## amorphous InGaZnO4, metal with a share of the trapped electrons at interstitial H (charge -1; with two electrons trapped on metals)
HSE06 ΔSCF on r2SCAN geometries results
remark: not checked against measurements; a learned potential made the glass; without the cell's charged background, about 0.2 eV higher per unit of positive charge; some sites may ionize in a larger cell; some sites include a lasting rearrangement of the glass; most sites are probably less stable than at charge +1
core-level Ga 2p binding-energy shift (relative to its element's mean in the defect-free film, mean over 18 sites where that is Ga): -0.59 eV
core-level Ga 2p binding-energy shift (relative to its element's mean in the defect-free film, lowest of 18 sites where that is Ga): -1.12 eV
core-level Ga 2p binding-energy shift (relative to its element's mean in the defect-free film, highest of 18 sites where that is Ga): -0.17 eV